crystal, space group, system, method, remark, result, experimental value
hcp copper, -, -, rSCAN, -, density of states within about 0.2 eV of the Fermi energy 0.316 states/eV per atom; average Fermi velocity 10.08 10⁵ m/s, -
NbTiGe₂Si₂, "C2, monoclinic", "(100) biaxial strain, ε = -1.6%", DFT-PBEsol, -, density of states within about 0.2 eV of the Fermi energy 0.280 states/eV per atom, -
PdPtSi, "Amm2, orthorhombic", -, DFT-PBEsol, -, density of states within about 0.2 eV of the Fermi energy 0.214 states/eV per atom, -
NbTaC₂, "P4/mmm, tetragonal", -, DFT-PBE, -, density of states within about 0.2 eV of the Fermi energy 0.329 states/eV per atom; average Fermi velocity 8.640 10⁵ m/s, -
Si₅C₄Ge, "R3m, rhombohedral", -, r2SCAN+rVV10, doubtful, density of states within about 0.2 eV of the Fermi energy 0.093 states/eV per atom, -
divanadium pentoxide, "I4/mmm, tetragonal", at a pressure of 12 GPa, DFT-PBEsol, -, density of states within about 0.2 eV of the Fermi energy 0.272 states/eV per atom, -
Pb₂Co₂RuMn, "P3̄m1, trigonal", -0.75% [11̄00] uniaxial strain, DFT-r2SCAN, -, density of states within about 0.2 eV of the Fermi energy 0.450 states/eV per atom; spin polarisation near the Fermi level 14.04 %; largest local magnetic moment (spin contribution) 3.746 μ_B, -
CrTe2, -, sheet, WC, -, density of states within about 0.2 eV of the Fermi energy 0.615 states/eV per atom; spin polarisation near the Fermi level 69.02 %; largest local magnetic moment (spin contribution) 2.608 μ_B, -
CrWTaC, "P3̄m1, trigonal", "+2.4% [0001] uniaxial strain, lateral dimensions fixed", optB88-vdW, -, density of states within about 0.2 eV of the Fermi energy 0.901 states/eV per atom; E(ε) − E(0) 9.584 meV/atom; uniaxial stress σ (positive in tension) 9.197 GPa, -
ReMoS₃Se, "P3m1, trigonal", -1.5% [11̄00] uniaxial strain, DFT-r2SCAN, -, density of states within about 0.2 eV of the Fermi energy 0.383 states/eV per atom, -
Hf3Zr, Pmm2, -1.2% biaxial strain in the (010) plane, DFT-r2SCAN, -, density of states within about 0.2 eV of the Fermi energy 0.690 states/eV per atom; average Fermi velocity 3.760 10⁵ m/s, -
MnP-type nickel monosilicide, -, "(001) biaxial strain, ε = -0.5%", DFT-r2SCAN, -, density of states within about 0.2 eV of the Fermi energy 0.241 states/eV per atom; E(ε) − E(0) 0.724 meV/atom; average of the two in-plane principal stresses (tension taken as positive) -1.766 GPa, -
Ag3Pt, Pm-3m, -, DFT-PBE, doubtful, density of states within about 0.2 eV of the Fermi energy 0.284 states/eV per atom, -
SrCd3O4, Pm-3m, -, DFT-PBE, doubtful, density of states within about 0.2 eV of the Fermi energy 0.028 states/eV per atom, -
SnInAg, "Cm, monoclinic", "(010) biaxial strain, ε_∥ = +2%, ε_⊥ = 0", revPBE, -, density of states within about 0.2 eV of the Fermi energy 0.462 states/eV per atom, -
tetrataenite (FeNi), -, +3% [001] uniaxial strain, DFT-PBEsol, -, density of states within about 0.2 eV of the Fermi energy 0.642 states/eV per atom; average Fermi velocity 4.473 10⁵ m/s; spin polarisation near the Fermi level -30.50 %; largest local magnetic moment (spin contribution) 2.527 μ_B; E(ε) − E(0) 6.241 meV/atom; uniaxial stress σ (positive in tension) 6.203 GPa, "unstrained Fe0.5Ni0.5 (alloy, Fm-3m): ordered moment 2.54 μB (single crystal, for Fe, 300 K, disordered, neutron scattering)"